Formula; Space group; Method; Remark; Mean bond length between the Ba site and its 6 nearest neighbours [Å]
BaZrF6; Fm-3m; DFT-HSE06; doubtful: two programs disagree under PBEsol; 2.594
monoclinic Ba1 Br5 Cl1 Pb2; Cm; DFT-r2SCAN; -; 3.217